RPBE//r²SCAN+rVV10 run on diamond(111), with one H on each top C atom, after adsorbing 9.1 O per nm², removal of one surface atom as C(g), 0.88 nm² cell (remark: not checked against measurements; an upper bound) finished: removal energy (at the easiest site found, with any ligands taken from the surface) = 11.01 eV